Calculated properties

| Compound | Symmetry | System | Functional | Result |
|---|---|---|---|---|
| MgCdHg₂Se₄ | I4̄2m | ε_[100] = +1.6%, uniaxial | PBE0 | lowest zone-centre optic mode frequency (negative when imaginary) 26.30 1/cm |
| In2O3 | C2/m | -3% uniaxial strain along [100] | hybrid DFT (HSE06) | longest In bond length in the first coordination shell 2.474 Å; average strain perpendicular to the loading direction 1.358 % |